Calculated properties

gaseous Co(SiCl3)(CO)2, name: dicarbonyl(trichlorosilyl)cobalt / G0W0@ωB97X-D3(BJ)//ωB97X-D3(BJ) (remark: not checked against measurements; a ground state's spin is unsure) / binding energy of occupied level 25 counted down from the HOMO, degenerate levels counted once: 16.0 eV / binding energy of occupied level 26 counted down from the HOMO, degenerate levels counted once: 16.8 eV / binding energy of occupied level 27 counted down from the HOMO, degenerate levels counted once: 16.8 eV / binding energy of occupied level 28 counted down from the HOMO, degenerate levels counted once: 16.9 eV / binding energy of occupied level 29 counted down from the HOMO, degenerate levels counted once: 17.1 eV / binding energy of occupied level 30 counted down from the HOMO, degenerate levels counted once: 17.2 eV